Computed values

## dimerized silicon (100)-(2×1) whose dimers each carry one hydrogen atom and one OH group, the latter always on the same side of the row, reaction O-H* + AlMe2(OiPr) → O-AlMe(OiPr)* + CH4 (first ligand exchange), 1.18 nm² supercell
HSE06-D3(BJ)//r2SCAN+rVV10 with a ωB97M-V cluster correction results
remark: r2SCAN+rVV10 missed its lab check on barriers
activation barrier (from the adsorbed state): 0.91 eV
transition-state energy (relative to the separated reactants): -0.83 eV
reverse barrier (from the adsorbed products): 1.56 eV

## α-cristobalite SiO2(101) with 4.9 Q3 silanols (single Si-OH) per nm², reaction O-SbCl2* + Te(SiMe3)2 → O-SbCl(Te(SiMe3))* + SiMe3Cl (ligand swap with a co-reactant; following O-H* + SbCl3 → O-SbCl2* + HCl; the grafted Sb is bonded to one O of the surface), 1.63 nm² surface cell
ωB97M-V//r2SCAN+rVV10 results
remark: not checked against measurements
activation barrier (from the adsorbed state): 1.01 eV
transition-state energy (relative to the separated reactants): -0.05 eV
reverse barrier (from the adsorbed products): 1.16 eV
overall barrier (largest rise from any state to a later one, desorption included): 1.01 eV

## Si0.5Ge0.5(100)-(2×1), with one F on each dimer atom, etch step F2(g) → F (on a further Ge) + F (on a further Si), with the surface's Ge-Si parted (the first reaction of F2 near the Si-Ge back bond of (*Ge)SiF3; once the site has reacted with 2 F2), near the site: one Ge atom starts bonded to Si at 2.36, Ge at 2.43, Ge at 2.44, Ge at 2.45 Å, 1.22 nm² cell
HSE06-D3(BJ)//r2SCAN+rVV10 with a ωB97M-V cluster correction results
remark: r2SCAN+rVV10 missed its lab check on barriers; another bond may react more easily; one random arrangement of the alloy; the saddle may be that of another motion
activation barrier (from the adsorbed state): 0.08 eV
transition-state energy (relative to the separated reactants): 0.01 eV
reverse barrier: 7.71 eV
overall barrier (largest rise from any state to a later one): 0.08 eV

## H-terminated Ge(001)-(2×1), reaction Si2H6(g) + H* → Si2H5* + H2(g) (exchange with a surface group; the molecule's Si atom gives one of its own H atoms to the leaving group, and takes the surface's) at a surface Sn atom next to Ge, 2.56 nm² surface cell
r2SCAN+rVV10 results
remark: not checked against measurements
activation barrier (from the adsorbed state): 2.17 eV
transition-state energy (relative to the separated reactants): 1.82 eV
reverse barrier (from the adsorbed products): 2.42 eV
overall barrier (largest rise from any state to a later one, desorption included): 2.17 eV

## chlorinated α-Al2O3(0001), with 5.1 terminal Cl and 5.1 bridging OH per nm², reaction O-H* + Zr(NMe2)4 → O-Zr(NMe2)3* + HNMe2 (first ligand exchange), 1.37 nm² cell
ωB97M-V//r2SCAN+rVV10 results
remark: r2SCAN+rVV10 missed its lab check on barriers; a higher saddle may lie on the way; a lower path may exist
activation barrier (from an intermediate): 3.48 eV
transition-state energy (relative to the separated reactants): 0.73 eV
reverse barrier (from an intermediate): 2.79 eV

## amorphous LaAlO3, reaction Al-O + NH3 → Al-NH2 + H-O of one molecule with one Al-O bond, at one 1.78 Å bond picked for a low transition state, with the attacked Al bonded to 4 O, and the leaving O to 2 Al and 2 La at angles of 99°, 109° and 136° to the bond
r2SCAN on r2SCAN+rVV10 geometries results
remark: barely checked against measurements; a learned potential made the glass; other bonds change too; probably about 0.2 eV too low, to judge by coupled cluster on molecules; the search is unsure in glasses with a metal
activation barrier (from the molecule's lowest state beside the bond): 0.32 eV

## Ge(111), with one Br on each top Ge atom, etch step (*Ge)3GeBr + HCl(g) → (*Ge)2GeBrCl + *GeH (HCl breaking the Ge-Ge back bond), 1.25 nm² cell
RPBE//r2SCAN+rVV10 results
remark: r2SCAN+rVV10 missed its lab check on barriers
activation barrier (from the adsorbed state): 3.90 eV
transition-state energy (relative to the separated reactants): 3.94 eV
reverse barrier: 1.35 eV
overall barrier (largest rise from any state to a later one): 3.94 eV

## hydroxylated anatase TiO2(001) surface with a terminal OH density of 4.7 nm⁻², reaction O-H* + Ti(NEt2)4 → O-Ti(NEt2)3* + HNEt2 (first ligand exchange), 1.28 nm² surface cell
r2SCAN+rVV10 results
remark: this method missed its lab check on barriers; a barrierless path may exist; a higher saddle may lie on the way; a lower path may exist; crowded by its periodic images; no saddle was found
activation barrier (from the start of the path): 0.50 eV
overall barrier (largest rise from any state to a later one, desorption included): 0.50 eV

## (0001) surface of β-Si3N4 covered with NH2 (6.0 nm⁻²) and NH (6.0 nm⁻²), reaction N-H* + ScCp3 → N-Sc(C5H5)2* + CpH (first ligand exchange), 1.50 nm² supercell
r2SCAN+rVV10 results
remark: this method missed its lab check on barriers
activation barrier (from the adsorbed state): 1.52 eV
transition-state energy (relative to the separated reactants): 0.51 eV
reverse barrier (from the adsorbed products): 0.79 eV
overall barrier (largest rise from any state to a later one, desorption included): 1.52 eV

## hydroxylated m-HfO2(-111) (2.3 terminal OH nm⁻², 2.3 bridging OH nm⁻²), reaction O-H* + NbF5 → O-NbF4* + HF (first ligand exchange), 1.31 nm² supercell
rev-vdW-DF2//r2SCAN+rVV10 results
remark: r2SCAN+rVV10 missed its lab check on barriers; other bonds change too
activation barrier (from the adsorbed state): 0.97 eV
overall barrier (largest rise from any state to a later one, desorption included): 1.14 eV